A substitutional Mn impurity at the Mg site (next to 4 In and 8 Mg) in tetragonal AlInMg$_{6}$ (P4/mmm) (1 of 24 replaced) was studied in BLYP (remark: doubtful), where its net spin moment of the cell equals 3.168 μB. Within vdW-DF2, a substitutional Ir impurity at the Bi site in trirutile-type Bi$_{2}$MgO$_{6}$ (1 of 8 replaced) (remark: doubtful: the moment doesn't fit the electron count, so bands are partly filled on this k-mesh) is found to have a net spin moment of the cell of 1.816 μB and a largest spin moment on one atom of 0.833 μB. Within r²SCAN, neutral F at an interstitial site in rhombohedral AgBi$_{2}$O$_{6}$Ru (R3) (30-site supercell) is found to have a net spin moment of the cell of 8 μB and a largest spin moment on one atom of 1.603 μB. A substitutional Cd impurity at the Cu site in orthorhombic copper metasilicate (CuSiO$_{3}$) (Pmma) (1 of 8 replaced) was studied in optB88-vdW+U (remark: not the ground state), where its net spin moment of the cell equals 7 μB and its largest spin moment on one atom equals 0.734 μB. A substitutional Ir impurity at the Nb site in orthorhombic NbO$_{5}$V (Pnma) (1 of 4 replaced) was studied in optB88-vdW (remark: doubtful: the moment doesn't fit the electron count, so bands are partly filled on this k-mesh), where its net spin moment of the cell equals 1.5 μB and its largest spin moment on one atom equals 0.669 μB. Cl substituting for S in BaCoSO (P21/m) (1 in 8) was studied in GGA-PBEsol (remark: doubtful), where its net spin moment of the cell equals 0.057 μB and its largest spin moment on one atom equals 1.714 μB. A substitutional Ge impurity at the Ta site (site 2 of 2) in triclinic Bi$_{4}$O$_{11}$Ta$_{2}$ (P$\bar{1}$) (1 of 4 replaced) was studied in LDA (remark: doubtful), where its net spin moment of the cell equals 0.001 μB and its largest spin moment on one atom equals 0.000 μB. Li substituting for Hg (site 2 of 2) in MgHg2ZnS4 (P3m1) (1 in 8) was studied in GGA-PBEsol (remark: doubtful: the moment doesn't fit the electron count, so bands are partly filled on this k-mesh), where its net spin moment of the cell equals 0.536 μB and its largest spin moment on one atom equals 0.062 μB. A substitutional Cd impurity at the Pd site (site 2 of 4) in tetragonal NiPd$_{9}$Sn$_{2}$ (P4/mmm) (2.78% Cd doping) was studied in r²SCAN (remark: doubtful), where its net spin moment of the cell equals 8.291 μB. A substitutional Ta impurity at the Mg site in cubic magnesium peroxide (MgO$_{2}$) (Pa$\bar{3}$) (1 of 8 replaced) was studied in r²SCAN (remark: doubtful: two programs disagree under PBEsol), where its net spin moment of the cell equals 3 μB. A substitutional Mg impurity at the Ge site in chalcopyrite cadmium germanium arsenide (10% Mg doping) was studied in PBEsol+D3(BJ) (remark: doubtful), where its net spin moment of the cell equals 0.000 μB. Within r²SCAN, a neutral missing Ga atom in monoclinic Al$_{4}$GaInSb$_{6}$ (Pm) (48-site supercell) (remark: doubtful) is found to have a net spin moment of the cell of 0.251 μB and a largest spin moment on one atom of 0.051 μB. A substitutional Co impurity at the Cu site in trigonal AsCaCu (P31m) (1 of 9 replaced) was studied in LDA, where its net spin moment of the cell equals 0.000 μB and its largest spin moment on one atom equals 0.000 μB. A substitutional Bi impurity at the Si site in titanite-type AlCaFO$_{4}$Si (1 of 4 replaced) was studied in r²SCAN+rVV10, where its net spin moment of the cell equals 1 μB and its largest spin moment on one atom equals 0.251 μB. Within MVS, a substitutional Br impurity at the O site (2-fold site) in benitoite-type BaO$_{9}$Si$_{4}$ (1 of 18 replaced) is found to have a net spin moment of the cell of 1.003 μB and a largest spin moment on one atom of 0.203 μB. Within r²SCAN+rVV10, Hf substituting for Cu in triclinic CuWO4 (P-1) (1 in 4) (remark: not the ground state) is found to have a net spin moment of the cell of 1 μB and a largest spin moment on one atom of 0.362 μB. Substitutional Rh (site 3 of 3) in open-framework silicon (Si24) (1 of 36 replaced) was studied in GGA-PBEsol (remark: doubtful: the moment doesn't fit the electron count, so bands are partly filled on this k-mesh), where its net spin moment of the cell equals 0.756 μB and its largest spin moment on one atom equals 0.084 μB. Within r²SCAN, a neutral Co vacancy in CoCuIn2 (P4/mmm) (32-atom cell) (remark: doubtful) is found to have a net spin moment of the cell of 0.790 μB. Within r²SCAN+rVV10, a neutral F interstitial in Rb2NaRhBr6 (P-3m1) (30-atom cell) is found to have a net spin moment of the cell of 1 μB and a largest spin moment on one atom of 0.287 μB. Within MVS, a substitutional Cd impurity at the Li site in antifluorite lithia (3.85% Cd doping) is found to have a net spin moment of the cell of 1 μB and a largest spin moment on one atom of 0.202 μB. Within LDA, Ni substituting for Ge in chalcopyrite CdGeP2 (I-42d) (1 in 8) (remark: doubtful) is found to have a net spin moment of the cell of 0.171 μB and a largest spin moment on one atom of 0.069 μB. W substituting for Sn (site 2 of 2) in Sn2GeSiO8 (Imm2) (1 in 8) was studied in GGA-PBEsol (remark: doubtful), where its net spin moment of the cell equals 0.325 μB and its largest spin moment on one atom equals 0.139 μB. A neutral missing Zn atom in orthorhombic CdGeO$_{4}$Zn (Cmcm) (28-site supercell) was studied in r²SCAN, where its net spin moment of the cell equals 2 μB and its largest spin moment on one atom equals 0.369 μB. A neutral F vacancy (site 4 of 4) in KSb4F13 (I-4) (36-atom cell) was studied in GGA-PBEsol, where its net spin moment of the cell equals 1 μB and its largest spin moment on one atom equals 0.169 μB. A substitutional Hg impurity at the Ga site in α-gallia (R$\bar{3}$c) (1 of 16 replaced) was studied in GGA-PBEsol, where its net spin moment of the cell equals 1 μB and its largest spin moment on one atom equals 0.187 μB. A substitutional Cd impurity at the Bi site in triclinic BiMnNbO$_{5}$ (P1) (1 of 4 replaced) was studied in BEEF-vdW, where its net spin moment of the cell equals 0.997 μB and its largest spin moment on one atom equals 4.465 μB. A substitutional Sn impurity at the Sb site in orthorhombic BiCu$_{2}$K$_{4}$Sb (Amm2) (1 of 4 replaced) was studied in r²SCAN (remark: doubtful: the moment doesn't fit the electron count, so bands are partly filled on this k-mesh), where its net spin moment of the cell equals 0.500 μB and its largest spin moment on one atom equals 0.082 μB. Within LDA, a substitutional Co impurity at the Cu site in stannite-type Cu$_{2}$GeTe$_{4}$Zn (1 of 8 replaced) (remark: doubtful: the moment doesn't fit the electron count, so bands are partly filled on this k-mesh) is found to have a net spin moment of the cell of 2.196 μB and a largest spin moment on one atom of 1.809 μB. A neutral Hg-on-Cu antisite in triclinic CuF$_{5}$Hg (P$\bar{1}$) (28-site supercell) was studied in mBEEF (remark: doubtful: the moment doesn't fit the electron count, so bands are partly filled on this k-mesh), where its net spin moment of the cell equals 1.717 μB and its largest spin moment on one atom equals 1.069 μB. A substitutional Ba impurity at the Rb site in tetragonal Cl$_{5}$NiRb$_{2}$ (I4mm) (1 of 8 replaced) was studied in GGA-PBEsol, where its net spin moment of the cell equals 3 μB and its largest spin moment on one atom equals 0.531 μB. The neutral O self-interstitial in rhombohedral Bi$_{2}$MnO$_{6}$Zn (R3) (30-site supercell) was studied in r²SCAN+rVV10, where its net spin moment of the cell equals 9 μB and its largest spin moment on one atom equals 2.562 μB. A substitutional Se impurity at the Br site in monoclinic Br$_{2}$ITl (C2/m) (1 of 16 replaced) was studied in rVV10, where its net spin moment of the cell equals 1 μB and its largest spin moment on one atom equals 0.380 μB.